r2SCAN+rVV10 run on amorphous SiO2 with 4.1 OH per nm², etch step (*O)2SiF2 + HCOOH(g) → (*O)SiF2(OCHO) + *OH (HCOOH breaking the Si-O back bond; once the site has reacted with 1 HF), at the Si that starts bonded to F at 1.57, F at 1.58, O at 1.60 and O at 1.61 Å, whose 1.61 Å bond breaks, 1.45 nm² cell (remark: one patch of a glass that a learned potential made; one site of one small amorphous model; the surface is metastable, as it has a lower form) finished: change in the cell's outward dipole (with the products adsorbed, from the surface before the step) = 0.11 e Å
r2SCAN+rVV10 run on (100) silicon with a 2×1 dimer reconstruction and every dimer atom singly Cl-terminated, etch step (*Si)2SiCl2 + H2O(g) → (*Si)SiCl2(OH) + *SiH (H2O breaking the Si-Si back bond; once the site has reacted with 1 Cl2), supercell cross-section 1.18 nm² (remark: includes the strain of a crowded layer) finished: change in the cell's outward dipole (at the transition state, from the surface before the step) = 0.26 e Å, Hirshfeld charge of the reacting O atom (at the transition state) = -0.15 e, Hirshfeld charge of the reacting H atom (at the transition state) = 0.12 e, change in the cell's outward dipole (with the products adsorbed, from the surface before the step) = 0.06 e Å